{"compound": "beta-silicon nitride", "system": "C–H defect pair (C_Si–H_i), charge -3, C1 symmetry, atom: the defect's H, with 1 C as neighbours", "method": "r2SCAN", "remark": "further local modes may be missing", "single-atom (Einstein) wavenumber (stiffest axis, with all other atoms held) [cm-1]": 3131, "single-atom (Einstein) wavenumber (middle axis, with all other atoms held) [cm-1]": 1377, "single-atom (Einstein) wavenumber (softest axis, with all other atoms held) [cm-1]": 1191}